Simulation summary

1. cubic Cu2O (Fd-3m, no. 227): r2SCAN meta-GGA energy spacing of the two uppermost valence bands 0.00 eV
2. orthorhombic ZnInON (Pmc21, no. 26): r2SCAN meta-GGA energy spacing of the two uppermost valence bands 0.03 eV
3. Cs3Sb2I9 (P63/mmc): r2SCAN+rVV10 energy spacing of the two uppermost valence bands 0.00 eV
4. Cs4GeSiS6 (Cm): r2SCAN+rVV10 energy spacing of the two uppermost valence bands 0.00 eV
5. hexagonal ordered WTe0.5Se1.5 (P-6m2, no. 187): r2SCAN+rVV10 energy spacing of the two uppermost valence bands 0.56 eV
6. C4H10Cl2N10Zn (C2/c): r2SCAN+rVV10 energy spacing of the two uppermost valence bands 0.00 eV
7. triclinic Na3LiWO5 (P-1, no. 2): r2SCAN meta-GGA energy spacing of the two uppermost valence bands 0.00 eV
8. triclinic ZnGa2Se2S2 (P1, no. 1): r2SCAN meta-GGA energy spacing of the two uppermost valence bands 0.05 eV
9. orthorhombic NaUO2(BO3) (Pbcm, no. 57): r2SCAN meta-GGA energy spacing of the two uppermost valence bands 0.00 eV
10. SrCeN2 (R-3m): r2SCAN meta-GGA energy spacing of the two uppermost valence bands 0.00 eV
11. dolomite-type BaSn(BO3)2: r2SCAN meta-GGA energy spacing of the two uppermost valence bands 0.10 eV
12. trigonal KCdAsCl6 (P312, no. 149): r2SCAN+rVV10 energy spacing of the two uppermost valence bands 0.67 eV
13. orthorhombic RbCu2Br3 (Cmcm, no. 63): r2SCAN+rVV10 energy spacing of the two uppermost valence bands 0.00 eV
14. α-PdCl2 (Pnnm, no. 58): r2SCAN+rVV10 energy spacing of the two uppermost valence bands 0.00 eV
15. orthorhombic CuGaZrS3 (Cmcm, no. 63): r2SCAN meta-GGA energy spacing of the two uppermost valence bands 0.25 eV
16. Tl8HfMo6O24 (C2/m): r2SCAN meta-GGA energy spacing of the two uppermost valence bands 0.02 eV
17. La2MgNiO6 (C2/m): r2SCAN+U energy spacing of the two uppermost valence bands 0.01 eV
18. C6H10N4O6 (C2/c): r2SCAN+rVV10 energy spacing of the two uppermost valence bands 0.00 eV
19. Ca2PbSe3 (Immm): r2SCAN+rVV10 energy spacing of the two uppermost valence bands 0.90 eV
20. alpha-ADN ((NH4)(N3O4)): r2SCAN+rVV10 energy spacing of the two uppermost valence bands 0.00 eV
21. monoclinic Rb3LaAc2O6 (C2/m, no. 12): r2SCAN meta-GGA energy spacing of the two uppermost valence bands 0.03 eV
22. triclinic C16H14N2O3S (P-1, no. 2): r2SCAN+rVV10 energy spacing of the two uppermost valence bands 0.14 eV
23. tetragonal CaPdF4 (I4/mcm, no. 140): r2SCAN meta-GGA energy spacing of the two uppermost valence bands 0.00 eV
24. monoclinic Hg2ReO5(OH) (Cm, no. 8): r2SCAN+rVV10 energy spacing of the two uppermost valence bands 0.07 eV
25. monoclinic PdBr2 (C2/c, no. 15): r2SCAN+rVV10 energy spacing of the two uppermost valence bands 0.21 eV
26. WSe2 (P-6m2): r2SCAN+rVV10 energy spacing of the two uppermost valence bands 0.05 eV
27. Ba3GaS4Cl (Pnma): r2SCAN+rVV10 energy spacing of the two uppermost valence bands 0.00 eV
28. orthorhombic Sr2ThS4 (Pbam, no. 55): r2SCAN+rVV10 energy spacing of the two uppermost valence bands 0.00 eV
29. trigonal SrCu2Te2 (P-3m1, no. 164): r2SCAN+rVV10 energy spacing of the two uppermost valence bands 0.00 eV
30. orthorhombic La3BiSe6 (Cmc21, no. 36): r2SCAN+rVV10 energy spacing of the two uppermost valence bands 0.00 eV
31. monoclinic Sr6ZnNb2O12 (C2/m, no. 12): r2SCAN meta-GGA energy spacing of the two uppermost valence bands 0.49 eV
32. monoclinic C7H8CdN4O5S (P21, no. 4): r2SCAN+rVV10 energy spacing of the two uppermost valence bands 0.00 eV